Simulation summary

formula & case & theory & mean Si-Si anchoring bond length, pre-kick [angstrom] & Si-Br bond length within the group before the kick [angstrom] & initial net Bader charge of the group [e] \\
\hline
H-passivated Si(100)-2×1 (one H on every dimer atom) after H-to-Br exchange at an areal density of 0.8 nm⁻² & recoil ejection of SiBr from the surface, kick along the outward normal to the group SiBr as a whole, which has 3 Si-Si bonds to the surface and whose Si lies 2.08 Å below the highest atom, 1.18 nm² cell at 0 K & r²SCAN & 2.37 & 2.25 & -0.22 \\